Simulation summary

crystal	space group	case	method	remark	result
tetragonal Pt2Si	No. 139	isolated Co impurity	r2SCAN meta-GGA	it replaces Pt; with a chemical potential of -0.92 eV for the replaced atom	E_sol relative to the pure solute element -0.07 eV
InAl7N8	Cm	N on Al's site, site 4b at 0.34 0.25 0.18	HSE06 hybrid DFT	further charges may be stable	(+1/+2) defect level above the top of the valence band 0.96 eV; (+1/+2) defect level below the bottom of the conduction band 3.59 eV; (0/+1) defect level above the top of the valence band 1.83 eV; (0/+1) defect level below the bottom of the conduction band 2.72 eV; (-1/0) defect level above the top of the valence band 2.45 eV; (-1/0) defect level below the bottom of the conduction band 2.10 eV
trigonal CoTeS	No. 156	-	r2SCAN+rVV10	-	theoretical monolayer bandgap Eg 0.00 eV
rhombohedral NbLaCa2O6	No. 146	lanthanum-on-calcium antisite defect (LaCa), lattice site 3a (0 0 0), growth environment most favourable for its incorporation	r2SCAN with HSE06 band edges	-	defect formation energy E^f for a mid-gap Fermi level -0.94 eV